Computed values

RbUO2(NO3)3 (R-3c) by DFT-r2SCAN -> energy above the convex hull 0.0 meV per atom, atomization energy per atom 4.53 eV/atom, calculated density 3.72 g cm⁻³, spin-orbit-corrected formation energy per atom -1.291 eV/atom
CaTaSbO6 (P-31c) by DFT-r2SCAN -> energy above the convex hull 63 meV per atom, atomization energy per atom 5.91 eV/atom, calculated density 6.05 g cm⁻³, spin-orbit-corrected formation energy per atom -2.612 eV/atom